First-principles data

When TiMoSi4 (110) (space group #22) (film thickness 8.2 Å) is calculated with GGA-PBE, the surface formation energy is 2.29 J m⁻². We ran GGA-PBEsol on the (11-20) surface of GaAlO3 (space group R3c) (4.9 Å film) and found that its surface formation energy is 1.71 J m⁻². When the (11-20) surface of CaCd2P2 (space group P-3m1) (6.5 Å film) is calculated with PET-OMat-S (machine-learned potential), the surface formation energy is 0.73 J m⁻². When W2MoSiGe5 (001) (space group #5) (film thickness 6.7 Å) is calculated with RPBE (remark: doubtful: it includes the strain energy of another functional's geometry), the surface formation energy is 1.13 J m⁻².